First-principles data

Formula; Symmetry; System; Functional; Remark; Result
In₃NPAs; P3m1; nitrogen-site carbon, sublattice concentration 1/4; DFT-PBE; -; substitution energy 1.64 eV
LaB₆; Pm3̄m; (111) surface plane, 9.5 Å thick film; PET-OMAD-S (machine-learned potential); -; surface energy 1.49 J/m²
rutile GeO2; P42/mnm; N substituting for O, 1 in 16; DFT-PBEsol; -; substitution energy 4.33 eV
tetra-auricupride (AuCu); -; (110) surface plane, 12.3 Å thick film; DFT (LDA); doubtful: it includes the strain energy of another functional's geometry; surface energy 1.56 J/m²